Computed values

crystal & symmetry & case & functional & remark & result \\
\hline
Ta-Mn-Ru compound Ta₂MnRu₃ & P4/mmm & - & mBEEF & - & electronic DOS in a window of about ±0.2 eV centered on the Fermi energy 0.386 states/eV per atom; DOS spin polarization near EF 7.33 %; maximum spin magnetic moment on a single atom 3.938 Bohr magnetons \\
Cr-Al compound Cr₄Al₃ & I4/mmm & biaxially strained by +0.8% in the (001) plane & r²SCAN & doubtful & electronic DOS in a window of about ±0.2 eV centered on the Fermi energy 0.248 states/eV per atom; DOS spin polarization near EF 74.50 %; maximum spin magnetic moment on a single atom 2.594 Bohr magnetons; total energy per atom referenced to zero strain 1.445 meV atom⁻¹; mean in-plane stress σ∥ (positive = tensile) 2.075 GPa \\
Pt₅ZnP (platinum zinc phosphide) & P4/mmm & 10 GPa & HSE06 & - & electronic DOS in a window of about ±0.2 eV centered on the Fermi energy 0.290 states/eV per atom \\
WNi4Al3 & I4/mmm & -2% uniaxial strain along [001] & r²SCAN & - & electronic DOS in a window of about ±0.2 eV centered on the Fermi energy 0.459 states/eV per atom; total energy per atom referenced to zero strain 2.198 meV atom⁻¹; σ_uniaxial (tensile > 0) -3.190 GPa \\
RuSi (ruthenium silicide) & P4/nmm & - & rSCAN & - & electronic DOS in a window of about ±0.2 eV centered on the Fermi energy 0.449 states/eV per atom; average vF 4.101 10⁵ m/s \\
Ba₂InSbP & P2₁/m & 0.5 GPa & LDA & - & electronic DOS in a window of about ±0.2 eV centered on the Fermi energy 0.443 states/eV per atom \\
Nb-Cu compound Nb₇Cu & I4/mmm & - & r²SCAN & - & electronic DOS in a window of about ±0.2 eV centered on the Fermi energy 0.985 states/eV per atom \\
Ni₂Ge (nickel germanide) & P6₃/mmc & ε_[112̄0] = -1.6%, uniaxial & PBEsol & - & electronic DOS in a window of about ±0.2 eV centered on the Fermi energy 0.604 states/eV per atom; total energy per atom referenced to zero strain 1.368 meV atom⁻¹; σ_uniaxial (tensile > 0) -2.197 GPa \\
Co-Cu compound CoCu₃ & P4/nmm & - & PBEsol & - & electronic DOS in a window of about ±0.2 eV centered on the Fermi energy 0.580 states/eV per atom; DOS spin polarization near EF -44.37 %; magnetocrystalline anisotropy energy E_MCA (positive favors an easy axis) -0.055 meV atom⁻¹; MAE density (easy axis if positive) -0.795 MJ/m³; mL (most magnetic element) 0.060 Bohr magnetons; G_VRH 70.90 GPa \\
Rh2AuGe & Fm-3m & on the lattice of Rh2CuGe & r²SCAN & - & electronic DOS in a window of about ±0.2 eV centered on the Fermi energy 0.421 states/eV per atom; average vF 4.679 10⁵ m/s; G_VRH 37.65 GPa; E_Hill 109.4 GPa; C11 435.8 GPa; C12 357.1 GPa \\
BaMg2Pd & Cmcm & - & r²SCAN & doubtful: the k-mesh, or the interpolation on it, may be too coarse & electronic DOS in a window of about ±0.2 eV centered on the Fermi energy 0.586 states/eV per atom \\
Ta₅C₃P₂ & R3̄m & ε_[0001] = -3%, uniaxial & HSE06 & - & electronic DOS in a window of about ±0.2 eV centered on the Fermi energy 0.227 states/eV per atom \\
Zr2Ta2Ge3 & C2/m & - & PBEsol & - & electronic DOS in a window of about ±0.2 eV centered on the Fermi energy 0.436 states/eV per atom \\
MoP₂ (molybdenum phosphide) & Cmc2₁ & 9 GPa & LDA & - & electronic DOS in a window of about ±0.2 eV centered on the Fermi energy 0.154 states/eV per atom \\
Co-Al compound Co₇Al & Fm3̄m & biaxially strained by +1.6% in the (001) plane & AM05 & - & electronic DOS in a window of about ±0.2 eV centered on the Fermi energy 1.394 states/eV per atom; DOS spin polarization near EF -71.60 %; maximum spin magnetic moment on a single atom 1.773 Bohr magnetons \\
B2 TiRu & Pm-3m & - & AM05 & - & electronic DOS in a window of about ±0.2 eV centered on the Fermi energy 0.253 states/eV per atom; average vF 7.376 10⁵ m/s \\
Sr-Mg-Ag compound SrMg₂Ag₂ & I4/mmm & in the SrMg₂Zn₂ lattice & rev-vdW-DF2 & - & electronic DOS in a window of about ±0.2 eV centered on the Fermi energy 0.536 states/eV per atom \\
Ba₂NbMoO₆ (barium niobium molybdenum oxide) & Fm3̄m & 10 GPa & r²SCAN & not the ground state & electronic DOS in a window of about ±0.2 eV centered on the Fermi energy 0.306 states/eV per atom; DOS spin polarization near EF 41.39 % \\
Pd-Sn-Ga compound Pd₅SnGa & P4/mmm & - & vdW-DF & - & electronic DOS in a window of about ±0.2 eV centered on the Fermi energy 0.299 states/eV per atom \\
Ta-W compound TaW₇ & P4/mmm & - & LDA & - & electronic DOS in a window of about ±0.2 eV centered on the Fermi energy 0.364 states/eV per atom \\
AgSb₂Te₄ & R3̄m & - & LDA & doubtful & electronic DOS in a window of about ±0.2 eV centered on the Fermi energy 0.480 states/eV per atom \\
NbPt₂SSe₅ & Cm & - & MGGAC & - & electronic DOS in a window of about ±0.2 eV centered on the Fermi energy 0.397 states/eV per atom \\
TiHf2TaSi4 & Pmmm & +1.5% uniaxial strain along [100], other dimensions held & PBEsol & - & electronic DOS in a window of about ±0.2 eV centered on the Fermi energy 0.526 states/eV per atom; total energy per atom referenced to zero strain 2.652 meV atom⁻¹; σ_uniaxial (tensile > 0) 3.664 GPa \\
Mg2HfGa & P4/mmm & - & r²SCAN & - & electronic DOS in a window of about ±0.2 eV centered on the Fermi energy 0.385 states/eV per atom; average vF 5.589 10⁵ m/s \\